Calculated properties

formula, symmetry, method, mixing energy relative to NaHF2 and NaHCl2 in the Pnnm structure [meV atom⁻¹]
Na4H4ClF7, Cm, DFT-r2SCAN, 21.64